[HSE06] HfTiS6, sheet, -1% biaxial strain in its plane (remark: doubtful): IP = 6.21 eV
[PBEsol] Sb4S3SeTe2, free-standing 2D crystal, +2.4% uniaxial strain in its plane, at right angles to a shortest lattice vector (remark: doubtful): IP = 5.20 eV
[LDA] Sb2Te3, sheet: IP = 5.12 eV
[PBE] ZrSe2, sheet: IP = 5.62 eV
[LDA] W2Se3Te, free-standing 2D crystal, +3.2% biaxial strain in its plane (remark: doubtful): IP = 4.93 eV
[HSE06] SnSSe, free-standing 2D crystal (remark: doubtful): IP = 6.94 eV
[r2SCAN] W2Se3S, sheet (remark: doubtful): IP = 5.31 eV
[LDA] BP, sheet: IP = 5.27 eV